Computed values

GaInO₄Zn (space group #160), substitutional Y on the Ga site, with the pure elements as reservoirs / DFT-HSE06 (remark: a hybrid suits this metal reservoir poorly; not checked against measurements) / formation energy with Fermi level in mid gap -3.19 eV / most stable charge with Fermi level in mid gap 0.00 e / formation energy with Fermi level at valence band top (charge 0) -3.19 eV
w-InN, substitutional Ni on the In site, with the pure elements as reservoirs / DFT-HSE06 (remark: an unsure finite-size correction; a hybrid suits this metal reservoir poorly; not checked against measurements) / formation energy with Fermi level in mid gap 1.77 eV / most stable charge with Fermi level in mid gap 0.00 e / formation energy with Fermi level at valence band top (charge +3) 1.24 eV / formation energy with Fermi level at valence band top (charge 0) 1.77 eV
diamond cubic Si (space group Fd-3m), Gd on Si's site, with the pure elements as reservoirs / rev-vdW-DF2 with HSE06 band edges (remark: not converged with the cell's size; the guest's 4f shell is frozen; not checked against measurements) / formation energy with Fermi level in mid gap 2.32 eV / most stable charge with Fermi level in mid gap 0.00 e
zinc-blende GaAs (space group F-43m), Sb on As's site, with the pure elements as reservoirs / DFT-HSE06 (remark: not checked against measurements) / formation energy with Fermi level in mid gap 0.68 eV / most stable charge with Fermi level in mid gap 0.00 e / formation energy with Fermi level at valence band top (charge 0) 0.68 eV
alpha-N₄Si₃, substitutional Er on the Si site, on the 6c site with 4 N neighbours at a mean 1.74 Å, with the pure elements as reservoirs / DFT-HSE06 (remark: the guest's 4f shell is frozen; not checked against measurements) / formation energy with Fermi level in mid gap 1.41 eV / most stable charge with Fermi level in mid gap -1 e / formation energy with Fermi level at valence band top (charge +1) 1.33 eV / formation energy with Fermi level at valence band top (charge -1) 4.47 eV
ScAl7N8 (space group Cm), interstitial Fe, an ordered alloy, with the pure elements as reservoirs / rev-vdW-DF2 with HSE06 band edges (remark: a lower state may be missing; not checked against measurements) / formation energy with Fermi level in mid gap 4.57 eV / most stable charge with Fermi level in mid gap 2 e
Al₅O₁₂Y₃ garnet, substitutional C on the Y site, with the pure elements as reservoirs / r²SCAN with HSE06 band edges (remark: not checked against measurements) / formation energy with Fermi level in mid gap 12.08 eV / most stable charge with Fermi level in mid gap 1 e
trigonal FOY, substitutional C on the Y site, with the pure elements as reservoirs / DFT-HSE06 (remark: a hybrid suits this metal reservoir poorly; not checked against measurements) / formation energy with Fermi level in mid gap 8.51 eV / most stable charge with Fermi level in mid gap 1 e / formation energy with Fermi level at valence band top (charge +1) 5.20 eV / formation energy with Fermi level at valence band top (charge -1) 14.41 eV / formation energy with Fermi level at valence band top (charge -3) 25.07 eV